Within r²SCAN+rVV10 on rescaled r²SCAN geometries, nitrogen trapped by the aluminum vacancy in TiAl in P4/mmm (remark: not checked against measurements; run without spin, though r2SCAN would give the crystal moments) is found to have a log10 of the vacancies per host atom needed to trap half of the N (100 °C) of -11.2, a log10 of the vacancies per host atom needed to trap half of the N (400 °C) of -6.5 and a log10 of the vacancies per host atom needed to trap half of the N (800 °C) of -4.3.
Nitrogen trapped by the aluminum vacancy in RuAl in Pm-3m was studied in PBEsol on rescaled r²SCAN geometries (remark: not checked against measurements; the lone vacancy reconstructs, with one Ru atom moved from its own site to a site of Al), where its log10 of the vacancies per host atom needed to trap half of the N (100 °C) equals -8.5, its log10 of the vacancies per host atom needed to trap half of the N (400 °C) equals -4.8 and its log10 of the vacancies per host atom needed to trap half of the N (800 °C) equals -3.1.